First-principles data

1. cubic AsTe in Fm3̄m: the RPA on a second structure type (on r2SCAN's orbitals) relative energy of the zincblende structure in the random-phase approximation 434 meV atom⁻¹, unsigned energy difference vs. the zinc blende polymorph (RPA) 434 meV atom⁻¹
2. cubic FeZn₆ in Fm3̄m: r²SCAN K0 95 GPa
3. triclinic BaBi₆V₄O₂₀ in P1̄: HSE06 cell volume per atom 15.8 Å³ per atom
4. trigonal MnAs₂O₆ in P3̄1m: r2SCAN+U largest atomic magnetic moment 4.34 μ_B, μ0M 0.00 T, energy of the lowest non-ferromagnetic order relative to the ferromagnetic state -4 meV per magnetic atom
5. stannite Cu₂CdGeSe₄ in I4̄2m: r²SCAN density ρ 5.63 g/cm³, energy relative to competing phases 3 meV atom⁻¹ [lab value: density = 5.707 g/cm³ (stannite, 300 K, X-ray)]
6. monoclinic Gd₂PtGe₂ in C2/m: r²SCAN cell volume per atom 21.3 Å³ per atom
7. Sr4Zn3Ga in Pmm2: r²SCAN K0 28 GPa
8. rock-salt NaCl in Fm3̄m: r²SCAN net magnetization 0.00 μ_B/atom